Simulation summary

orthorhombic cesium selenite (Pnma) / r²SCAN / net magnetic moment 0.0 μB per atom
cubic copper(I) telluride (Fm-3m) / r²SCAN / net magnetic moment 0.0 μB per atom
orthorhombic silver aluminium sulfide (Pmn21) / HSE06 / net magnetic moment 0.0 μB per atom
orthorhombic YLiS2 (Pmmn) / r2SCANh / net magnetic moment 0.0 μB per atom
orthorhombic Pt3Mn2TiSb3 (Imm2) / r2SCAN+rVV10 / net magnetic moment 1.0 μB per atom
orthorhombic RhHfP (Pnma) / r²SCAN / net magnetic moment 0.0 μB per atom
tetragonal UMg3N4 (I4/mmm) / r²SCAN / net magnetic moment 0.0 μB per atom
β-nickel oxide hydroxide / r2SCAN+U / net magnetic moment 0.0 μB per atom